Calculated properties

MoSeTe in P-6m2, neutral Te vacancy, 24-atom cell | rev-vdW-DF2 | calculated widest gap near the Fermi level: 0.200 eV | calculated gap between filled and empty levels: 0.200 eV
CuZrSiP in P4/nmm, #129, neutral V_Zr center, 32-atom cell, from the pure elements | DFT-LDA (remark: doubtful: it includes the strain energy of another functional's geometry) | formation energy: 5.04 eV
InSc2YN4 in Pmmm, #47, S_N center (next to 2 In, 2 Sc and 2 Y), 1 in 16 | SevenNet-0 (machine-learned potential) | substitution energy: 1.13 eV
NiFeB in Ima2, #46 | DFT (PBEsol) | density of states within about 0.2 eV of the Fermi level: 0.792 states/eV per atom | spin polarisation near the Fermi level: -33.90 % | largest spin moment on one atom: 1.814 μB
Zn2SnSiO6 in R3 | HSE06@PBE | calculated band gap: 3.67 eV
Nb2SC MAX phase in P63/mmc | DFT (PBEsol) | density of states within about 0.4 eV of the Fermi level: 0.438 states/eV per atom
MoWC in P21212, #18, neutral V_W center, 24-atom cell, from the pure elements | r2SCAN meta-GGA | formation energy: 2.10 eV
Ag in Fm-3m, (111) surface, 7.2 Å film | DFT (PBEsol) (remark: doubtful: it includes the strain energy of another functional's geometry) | surface energy: 1.03 J/m2; vs observed: Ag (Fm-3m): mean surface energy = 1.14 J/m² (crystal-vapor)
Pb2SeTe in R-3m, (11-20) surface, 8.8 Å film | HSE03 | ionization energy: 4.90 eV
B20 nickel monosilicide in P213, #198, (001) slab, 4.5 Å film | DFT (PBEsol) | surface energy: 1.19 J/m2
Bi2Sb2Se3Te3 in Cm, #8, neutral Te_Bi center (next to 3 Se and 3 Te), 30-atom cell, from the pure elements | PBE+D3(BJ) | formation energy: 1.24 eV
CuBa2O3 in Immm, #71, (001) slab, 12.9 Å film | DFT (PBE) | work function: 1.31 eV